DFT results

compound; symmetry; system; method; result
orthorhombic ordered Ta0.5Nb0.5Pd3; No. 25; periodic 1/1 multilayer; MACE-MPA-0 (machine-learned potential); energy of formation -0.5 eV per atom
monoclinic B1 Ga1 Mn1; No. 12; -; PBEsol; bulk modulus 202 GPa